[TM] D024 TiPt₃, magnesium-for-titanium substitution (site 2 of 2), 1 in every 12 substituted: density of states within about 0.4 eV of the Fermi level = 0.475 states/eV per atom
[DFT-HSE06] ordered Mg₀.₅Zn₀.₅Ni₂ (No. 216): density of states within about 0.4 eV of the Fermi level = 0.625 states/eV per atom
[DFT-r2SCAN] D022 NbAl₃ (No. 139): density of states within about 0.4 eV of the Fermi level = 0.161 states/eV per atom
[DFT-r2SCAN] La₂Pd₄Sb₃As (No. 115), neutral antimony-on-palladium antisite (site 3 of 3), cell size N_atoms = 30: density of states within about 0.4 eV of the Fermi level = 0.422 states/eV per atom